Simulation summary

| Formula | Space group | System | experiment | Functional | Workfunction [eV] |
|---|---|---|---|---|---|
| TiTaRuCo | P4mm | (110) surface, 8.7 Å film | - | DFT-PBE | 4.44 |
| Zn2CaGe2(1 0 0) surface | P4/nmm | d_slab = 4.2 Å | - | DFT (LDA) | 4.25 |
| MoHfP(10-10) surface | P-62m | d_slab = 12.0 Å | - | DFT-PBE | 3.90 |
| LuTe3 | - | 2D slab | - | DFT-PBE | 4.70 |
| β-AlCo(1 1 0) surface | - | d_slab = 6.0 Å | - | DFT-r2SCAN | 4.87 |
| cubic ZrN(0 0 1) surface | - | d_slab = 9.1 Å | ZrN (Fm-3m): work function 3.9 eV | DFT-PBEsol | 2.19 |
| TaZrC2(1 1 0) surface | P4/mmm | d_slab = 9.1 Å | - | DFT-PBEsol | 3.59 |
| TaGe2 | - | slab cut parallel to the (0001) plane, approximately 11 Å thick, with Si on the outermost Ge sites | - | DFT-PBEsol | 4.39 |